Computed values

HSE06-D3//r²SCAN+rVV10 gives C2H6 adsorbed on α-cristobalite SiO2(101) with 4.9 F per nm² (coverage 0.61 per nm², intact) (remark: not checked against measurements) a binding energy to the surface (negative if bound) of -0.24 eV.
rev-vdW-DF2 gives Si(CH3)3N(CH3)2(ads) on clean Ag(111) (intact molecule, surface coverage 0.87 nm^-2) (remark: the same calculation in r2SCAN+rVV10 missed its lab check) a binding energy to the surface (negative if bound) of -0.65 eV.